First-principles data

formula & space group & theory & volume per atom [Å^3/atom] \\
\hline
Pb4SSeTe2 & Pmm2 & PET-MAD-S 1.6 (machine-learned potential) & 31.7 \\